First-principles data

amorphous SiO2 film surface with an areal OH density of 4.1/nm², reaction OH* + Si(nBu)(OH)3 → C4H11O3Si* + H2O (Si(nBu)(OH)3 = butyltrihydroxysilane), at a gas pressure of 10 Pa, in a 1.45 nm² simulation cell by transition-state theory on ωB97M-V//r2SCAN+rVV10 (remark: r2SCAN+rVV10 missed its lab check on sticking probabilities; a higher saddle may lie on the way; one patch of a glass that a learned potential made; the adsorbed and transition states count from slightly different forms of the surface; the reference surface relaxed to a lower form; the slab has a lower form) -> log10 of the rate constant of the reaction from the adsorbed state in s⁻¹ (250 °C) -1.6
aminated m-HfO2(001) with 3.8 bridging NH2/nm² and 3.8 bridging OH/nm², reaction N-H* + HfCl4 → N-HfCl3* + HCl at a full inhibitor layer of aniline (bound by aniline + NH2* → C6H6N* + NH3; 3.8 per nm²), less one molecule per cell,, at a gas pressure of 10 Pa, in a 1.06 nm² simulation cell by transition-state theory on optB88-vdW//r2SCAN+rVV10 (remark: not checked against measurements; the slab has a lower form; with estimated vibrations) -> log10 of the rate constant of the reaction from the adsorbed state in s⁻¹ (250 °C) -0.4